Computed values

crystal & symmetry & case & functional & remark & sum of effective vacancy formation energy and migration energy for diffusion via Mo vacancies at 300 °C [eV] & sum of effective vacancy formation energy and migration energy for diffusion via Si vacancies at 300 °C [eV] & apparent diffusion activation energy at 300 °C, Mo antisite–vacancy complex mechanism, formation plus migration [eV] & apparent diffusion activation energy at 300 °C, Si antisite–vacancy complex mechanism, formation plus migration [eV] & effective activation energy for divacancy-mediated diffusion at 300 °C (formation + migration) [eV] & effective activation energy for diffusion via the Mo interstitial at 300 °C (formation + migration) [eV] \\
\hline
Mo3 Si1 & Pm-3n, no. 223 & off-stoichiometric, +0.2 at.% Mo & PBEsol + dilute-defect thermodynamics & the same calculation in r2SCAN missed its lab check on diffusion in compounds & 3.93 & 6.11 & 5.53 & 7.76 & 6.16 & 7.84 \\